Mg3Si2O5Cl4 [P31m]; r2SCAN+U+rVV10; net spin moment: 0.00 Bohr magnetons per atom
LiSn [Cmcm]; rev-vdW-DF2; net spin moment: 0.00 Bohr magnetons per atom
Pd3Te2 [Cmcm]; DFT-r2SCAN; net spin moment: 0.00 Bohr magnetons per atom
Rh6Sn5Bi [P-6]; DFT-r2SCAN; net spin moment: 0.00 Bohr magnetons per atom
CoGe (cobalt monogermanide) [P6/mmm]; DFT-PBEsol; net spin moment: 0.00 Bohr magnetons per atom
MgNb4O10 [P1]; DFT-r2SCAN; net spin moment: 0.00 Bohr magnetons per atom
Ti2NiAl4Si [Pmmm]; DFT-PBEsol; net spin moment: 0.00 Bohr magnetons per atom
MgWOF5 [P4]; r2SCAN+U (remark: the magnetic order is undecided); net spin moment: 0.12 Bohr magnetons per atom